DFT results

When the S vacancy in AgCuAl₂S₄ in I-42m is calculated with r2SCAN with HSE06 band edges, the E_ZPL (hole capture, initial charge -1) is 1.74 eV, the reorganization energy for hole capture by the q = -1 defect is 0.32 eV, the avg. phonon energy (h⁺ capture at q = -1) is 32 meV, the classical NMP hole-capture barrier (initial charge state -1) is 1.55 eV, the luminescence peak if a centre of charge -1 captures a hole radiatively is 1.42 eV and the luminescence band width at 300 K for capture of a hole by the defect with charge -1 is 0.32 eV.